crystal	space group	functional	ρ × λ (directional average) [10⁻¹⁶ Ω m²]	ρλ figure of merit for basal-plane transport [10⁻¹⁶ Ω m²]	ρλ along the c-axis [10⁻¹⁶ Ω m²]	Poisson's ratio (Hill)	longitudinal acoustic velocity (polycrystalline average) [km/s]	transverse elastic wave velocity in the polycrystal [km/s]
WTiC	P3m1, no. 156	PBEsol	43.78	49.34	35.73	0.291	6.214	3.375